DFT results

MnCoSb (P4/nmm) by r2SCAN meta-GGA -> average Bader charge of Mn 0.66 e, average Bader charge of Co -0.32 e, average Bader charge of Sb -0.34 e
Ta2Co3Ir3 (Pmmm, orthorhombic) by r2SCAN meta-GGA -> average Bader charge of Ta 1.56 e, average Bader charge of Co -0.04 e, average Bader charge of Ir -1.00 e
TiNbCu2Ge4 (P4mm, tetragonal) by r2SCAN meta-GGA -> average Bader charge of Ti 1.34 e, average Bader charge of Nb 1.08 e, average Bader charge of Cu -0.12 e, average Bader charge of Ge -0.54 e
TlIn4Br5 (Immm, orthorhombic) by r2SCAN+rVV10 -> average Bader charge of Tl 0.67 e, average Bader charge of In 0.72 e, average Bader charge of Br -0.71 e
cesium silver bismuth chloride double perovskite by r2SCAN+rVV10 -> average Bader charge of Cs 0.89 e, average Bader charge of Ag 0.66 e, average Bader charge of Bi 1.71 e, average Bader charge of Cl -0.69 e
Tl3AcSc2Se6 (C2/m, monoclinic) by r2SCAN+rVV10 -> average Bader charge of Tl 0.56 e, average Bader charge of Sc 1.81 e, average Bader charge of Ac 1.98 e, average Bader charge of Se -1.21 e
VFe4Rh (Cmmm, orthorhombic) by r2SCAN meta-GGA -> average Bader charge of V 0.92 e, average Bader charge of Fe 0.03 e, average Bader charge of Rh -1.02 e
Ca2Rh4PdAs3 (P-4m2, tetragonal) by r2SCAN meta-GGA -> average Bader charge of Ca 1.43 e, average Bader charge of Rh -0.45 e, average Bader charge of Pd -0.31 e, average Bader charge of As -0.25 e
Sc10RuZn3 (P63/mmc) by r2SCAN meta-GGA -> average Bader charge of Ru -3.36 e, average Bader charge of Zn -2.01 e
Sc2OsGa (P4/mmm, tetragonal) by r2SCAN meta-GGA -> average Bader charge of Sc 1.51 e, average Bader charge of Os -1.92 e, average Bader charge of Ga -1.10 e
Zr4Cu3Au (Pmm2) by r2SCAN meta-GGA -> average Bader charge of Zr 1.30 e, average Bader charge of Cu -1.17 e, average Bader charge of Au -1.69 e
Rb2NaNpCl6 (P21/c, monoclinic) by r2SCAN+U -> average Bader charge of Rb 0.88 e, average Bader charge of Na 0.89 e, average Bader charge of Np 2.10 e, average Bader charge of Cl -0.79 e